{"formula": "Mg8RhAg2", "sg": "Immm", "xc": "r²SCAN", "ρλ product along the least favorable axis [×10⁻¹⁶ Ω m²]": 24.0}
{"formula": "LuNi2Al3", "sg": "P6/mmm", "xc": "r²SCAN", "ρλ product along the least favorable axis [×10⁻¹⁶ Ω m²]": 19.0}
{"formula": "Ag8InGa2", "sg": "C2/m", "xc": "r²SCAN", "ρλ product along the least favorable axis [×10⁻¹⁶ Ω m²]": 12.0}
{"formula": "TaSe2 (tantalum diselenide)", "sg": "R-3m", "xc": "r²SCAN+rVV10", "ρλ product along the least favorable axis [×10⁻¹⁶ Ω m²]": 63.6}
{"formula": "Ni3Ge", "sg": "I4/mmm", "xc": "r²SCAN", "ρλ product along the least favorable axis [×10⁻¹⁶ Ω m²]": 12.0}
{"formula": "CaCu2Zn3", "sg": "P6/mmm", "xc": "r²SCAN", "ρλ product along the least favorable axis [×10⁻¹⁶ Ω m²]": 12.9}
{"formula": "MnCo2NiN", "sg": "P4/mmm", "xc": "r²SCAN", "ρλ product along the least favorable axis [×10⁻¹⁶ Ω m²]": 16.8, "current spin polarization [%]": 19}
{"formula": "CaScNi2Ge2", "sg": "P-3m1", "xc": "r²SCAN", "ρλ product along the least favorable axis [×10⁻¹⁶ Ω m²]": 27.1}
{"formula": "Ba2Ge3", "sg": "Cmcm", "xc": "r²SCAN", "ρλ product along the least favorable axis [×10⁻¹⁶ Ω m²]": 145}
{"formula": "Ti3Pd5", "sg": "Ibam", "xc": "r²SCAN", "ρλ product along the least favorable axis [×10⁻¹⁶ Ω m²]": 24.3}
{"formula": "Y3Au4Si4", "sg": "Immm", "xc": "r²SCAN", "ρλ product along the least favorable axis [×10⁻¹⁶ Ω m²]": 58.2}
{"formula": "Ni2Pt3Cu3", "sg": "Immm", "xc": "r²SCAN", "ρλ product along the least favorable axis [×10⁻¹⁶ Ω m²]": 19.1}
{"formula": "La4Ru2Zn", "sg": "R-3m", "xc": "r²SCAN", "ρλ product along the least favorable axis [×10⁻¹⁶ Ω m²]": 27.0}
{"formula": "LaPdCuAl2", "sg": "P4/nmm", "xc": "r²SCAN", "ρλ product along the least favorable axis [×10⁻¹⁶ Ω m²]": 27.5}
{"formula": "Ba2PtIn2", "sg": "C2/m", "xc": "r²SCAN", "ρλ product along the least favorable axis [×10⁻¹⁶ Ω m²]": 61.9}
{"formula": "Ba2InGa2As4", "sg": "C2/m", "xc": "r²SCAN+rVV10", "ρλ product along the least favorable axis [×10⁻¹⁶ Ω m²]": 103}
{"formula": "Ba8RhPtAu2", "sg": "P2/m", "xc": "r²SCAN", "ρλ product along the least favorable axis [×10⁻¹⁶ Ω m²]": 59.4}
{"formula": "AgNiPtO4", "sg": "Imma", "xc": "r²SCAN+U", "ρλ product along the least favorable axis [×10⁻¹⁶ Ω m²]": 141, "current spin polarization [%]": 100}
{"formula": "Ca2YIn3", "sg": "P4/mmm", "xc": "r²SCAN", "ρλ product along the least favorable axis [×10⁻¹⁶ Ω m²]": 26.5}
{"formula": "Cr4CoIr3", "sg": "I4/mmm", "xc": "r²SCAN", "ρλ product along the least favorable axis [×10⁻¹⁶ Ω m²]": 15.4}
{"formula": "Y4PdGe3", "sg": "Pmm2", "xc": "r²SCAN", "ρλ product along the least favorable axis [×10⁻¹⁶ Ω m²]": 51.9}
{"formula": "ScMg5Cu6", "sg": "Cmmm", "xc": "r²SCAN", "ρλ product along the least favorable axis [×10⁻¹⁶ Ω m²]": 15.6}
{"formula": "YSc2Mg", "sg": "Immm", "xc": "r²SCAN", "ρλ product along the least favorable axis [×10⁻¹⁶ Ω m²]": 24.2}
{"formula": "Tb3Mn2C6", "sg": "P6_3/m", "xc": "r²SCAN", "ρλ product along the least favorable axis [×10⁻¹⁶ Ω m²]": 43.3, "current spin polarization [%]": -5}